HSE06@PBE run on Ge3Sn2SiN8 in Pm finished: computed largest Eg near the Fermi energy = 2.791 eV, computed E_gap (HOMO-LUMO) = 2.791 eV
HSE06 run on Ga5As3Se3 in Pmm2, #25 finished: computed largest Eg near the Fermi energy = 1.384 eV, computed E_gap (HOMO-LUMO) = 1.384 eV; vs observed: Ga2.5As1.5Se1.5 (alloy, sphalerite, F-43m): band gap = 1.6 eV (conductivity and Hall vs temperature)
vdW-DF-cx run on Ba2RhPdGa in P4/nmm, #129 finished: electronic density of states near the Fermi level (within about 0.4 eV) = 0.461 states/eV per atom
optB88-vdW run on WMo11 in Immm, #71, neutral vacant Mo site (Va(Mo)) (site 3 of 5), 24-atom cell finished: electronic density of states near the Fermi level (within about 0.4 eV) = 0.720 states/eV per atom
HSE06 run on SrCaPI in R3m, #160 finished: ΔEf = -1.58 eV atom⁻¹
r²SCAN run on ZnAt2 in I-42d, #122, neutral At on the Zn site (At(Zn)), 30-atom cell finished: total magnetic moment per cell = 3 μ_B, maximum atom-resolved spin moment = 0.990 μ_B
r²SCAN run on Li2ZnGeO4 in Pmn2_1, #31, neutral vacant Ge site (Va(Ge)), 32-atom cell finished: total magnetic moment per cell = 4 μ_B, maximum atom-resolved spin moment = 0.795 μ_B
vdW-DF3-opt1 run on rocksalt HfC in Fm-3m, #225, Na atom occupying a Hf lattice site (Na(Hf)), 1 in 16 finished: electronic density of states near the Fermi level (within about 0.4 eV) = 0.258 states/eV per atom